First-principles data

At the r²SCANh level, MgAl2SiAs4 in Pc shows a magnetic moment of 0.00 μB per atom.